Computed values

DD-PBE0 on HSE06 geometries predicts that Na substituting for Al (Na_Al) in aluminum nitride (AlN) (charge +2, spin 1, about C3v symmetry, nucleus: N with 3 Al at 1.91 Å and 1 Na at 2.28 Å, 3.58 Å from the atom with the most spin) (remark: the ground state is unsure; may be spin-contaminated) has an isotropic ¹⁴N hyperfine coupling a of -9.04 MHz, an axial ¹⁴N hyperfine coupling b (A∥ = a + 2b) of -17.1 MHz, a quadrupole coupling eQVzz/h of ¹⁴N of 5.69 MHz and a net spin on the atom (in its Voronoi cell) of -0.729 electrons.